At the PBEsol level, Mg5Zn2O7 [C2/m] (+1.5% uniaxial strain along [010]) shows a hole conductivity effective mass (directional harmonic mean) of 2.147 m_e, a strain-induced change in total energy of 1.355 meV per atom and a uniaxial stress (tension positive) of 2.985 GPa. According to PBEsol, ScPb₂TaO₆ [Pmm2] (remark: doubtful) has a hole conductivity effective mass (directional harmonic mean) of 0.552 m_e. At the rSCAN level, ordered Sc₀.₂₅Al₀.₇₅N [Pm3̄m] shows a hole conductivity effective mass (directional harmonic mean) of 0.431 m_e. According to r2SCAN, ordered Sn₀.₁Si₀.₄Ge₀.₅ [I4̄] (+1% [001] uniaxial strain, lateral dimensions fixed) has a hole conductivity effective mass (directional harmonic mean) of 0.141 m_e, a strain-induced change in total energy of 0.837 meV per atom and a uniaxial stress (tension positive) of 1.340 GPa. At the rev-vdW-DF2 level, Sn3GeO4 [Cm] (at 2 GPa) shows a hole conductivity effective mass (directional harmonic mean) of 0.981 m_e. At the PBEsol level, an isolated sheet of ordered In₀.₅Ga₀.₅S (same cell size and shape as InGaSe₂) (remark: doubtful) shows a hole conductivity effective mass (directional harmonic mean) of 2.189 m_e. According to SCAN, Sn₅MgO₆ [P4mm] (biaxial ε_∥ = +0.75%, (001) plane) has a hole conductivity effective mass (directional harmonic mean) of 1.387 m_e. At the PBEsol level, Ca₃AsCl₃ [Pm3̄m] shows a hole conductivity effective mass (directional harmonic mean) of 0.378 m_e. At the GLLB-SC level, Ge4STe3 [Pm] shows a hole conductivity effective mass (directional harmonic mean) of 0.123 m_e. At the PBE+D3(BJ) level, Sn₃S₄Se₂ [P3̄m1] (biaxial ε_∥ = +0.75%, (0001) plane) (remark: doubtful) shows a hole conductivity effective mass (directional harmonic mean) of 0.829 m_e. At the PBE+D3(BJ) level, CuBiBr₂I₂ [P2/m] (under 4.5 GPa) (remark: doubtful) shows a hole conductivity effective mass (directional harmonic mean) of 0.771 m_e. According to PBE, WCrO₆ [Cmm2] (under +3.6% shear between [010] and [001]) (remark: doubtful) has a hole conductivity effective mass (directional harmonic mean) of 1.872 m_e. According to r2SCAN, SrPbTi₂O₆ [P4/mmm] (same cell size and shape as SrPbSn₂O₆) (remark: doubtful) has a hole conductivity effective mass (directional harmonic mean) of 1.569 m_e. According to PBE+D3, ordered Mg₀.₅Cd₀.₂₅Zn₀.₂₅O [Imm2] has a hole conductivity effective mass (directional harmonic mean) of 0.738 m_e. According to PBE, GeSi₂O₆ [C2] (remark: doubtful) has a hole conductivity effective mass (directional harmonic mean) of 3.528 m_e. According to PBEsol, rhombohedral perovskite mercury titanate [R3̄c] (-2% [11̄00] uniaxial strain) has a hole conductivity effective mass (directional harmonic mean) of 3.430 m_e, a strain-induced change in total energy of 3.407 meV per atom and a uniaxial stress (tension positive) of -4.644 GPa.